First-principles data

According to DD-PBE0 on HSE06 geometries, an oxygen divacancy in m-HfO2 (S = 1/2 center of charge -3 and roughly C_i (inversion) symmetry, on one O site coordinated by 4 Hf at 2.20 Å on average and another by 4 Hf at 2.20 Å on average) has a total net spin on hafnium atoms of 0.74 electrons and a total net spin on oxygen atoms of 0.26 electrons.